crystal & symmetry & system & method & net magnetic moment μ [Bohr magnetons per atom] \\
\hline
Fe7Co6Ni & P2/m & +1% biaxial strain in the (001) plane & r2SCAN & 2.35 \\
IrCoAl2 & P4/mmm & +1.2% uniaxial strain along [001] & PBEsol & 0.03 \\
Fe1 O6 Pb2 Ta1 & No. 12 & - & PBE & 0.50 \\
Ga1 Li2 Mn3 O8 & No. 166 & at a pressure of 16 GPa & HSE06 & 0.57 \\